First-principles data

r²SCAN+rVV10 predicts that atomic Cl adsorbed on Si(111), with one H on each top Si atom (coverage of 0.87 × 10¹⁴ cm⁻²) (remark: a bond of the surface opens) has a shortest Cl(adsorbate)-Si(surface) bond length of 2.12 Å.

rev-vdW-DF2 gives atomic Cl adsorbed on Si-terminated C54-TiSi2(111) precovered with 3.7 N(CH3)2 per nm² (simulation cell of 1.36 nm² in the surface plane) a shortest adsorbate-to-substrate Cl–Si bond distance of 2.22 Å.

r²SCAN+rVV10 predicts that AlMe2Cl adsorbed on dried amorphous SiO2, with strained, exposed Si and 1.4 free OH per nm² (molecular adsorption, coverage 0.69 nm⁻²) (remark: one small patch, and a learned potential made the glass; the surface is metastable, as it has a lower form; at best metastable, as a reacted form is lower in r2SCAN+rVV10) has a shortest Cl(adsorbate)-Si(surface) bond length of 2.19 Å, a shortest Al(adsorbate)-O(surface) bond length of 1.82 Å and a maximum adsorption-induced Al–Cl bond length change of 0.229 Å.

rev-vdW-DF2 gives chlorine adatom on the silicon-terminated TaSi2(10-12) surface a shortest adsorbate-to-substrate Cl–Si bond distance of 2.21 Å and a shortest adsorbate-to-substrate Cl–Ta bond distance of 2.62 Å.

r²SCAN+rVV10 predicts that SiCl4 adsorbed on bare β-Si3N4(0001) (coverage 0.67 per nm², intact) (remark: the surface is metastable, as it has a lower form; at best metastable, as a reacted form is lower in r2SCAN+rVV10) has a shortest Cl(adsorbate)-Si(surface) bond length of 2.19 Å, a shortest Si(adsorbate)-N(surface) bond length of 1.72 Å and a maximum adsorption-induced Si–Cl bond length change of 0.259 Å.

rev-vdW-DF2 gives atomic Cl adsorbed on Si-terminated tetragonal MoSi2(112) precovered with 12.1 O per nm² (1.24 nm² cell) (remark: the surface itself rearranges; the layer has a lower arrangement that the search missed; may include a further rebuilding of the surface) a shortest adsorbate-to-substrate Cl–Si bond distance of 2.08 Å.

r²SCAN+rVV10 predicts that atomic Cl adsorbed on 4H-SiC(0001), with one H on each top Si atom (coverage of 1.02 × 10¹⁴ cm⁻²) (remark: at best metastable, as a reacted form is lower in r2SCAN+rVV10; a bond of the surface opens) has a shortest Cl(adsorbate)-Si(surface) bond length of 2.09 Å.

r²SCAN+rVV10 gives Cl2 adsorbed on the clean NiSi(010) surface, indexed in the Pnma setting with b shortest (coverage 0.89 per nm², reacted: split into 2 × Cl (on Si), 1 Cl-Cl bond opened) (remark: the thin slab distorts; the surface is metastable, as it has a lower form) a shortest Cl(adsorbate)-Si(surface) bond length of 2.09 Å.

rev-vdW-DF2 predicts that atomic Cl adsorbed on Si-terminated NiSi2(111) precovered with 3.3 (EtCp) per nm² (simulation cell of 1.54 nm² in the surface plane) (remark: the layer rearranges into a lower form than its reference; the search may have missed a lower arrangement of the layer) has a shortest adsorbate-to-substrate Cl–Si bond distance of 2.12 Å.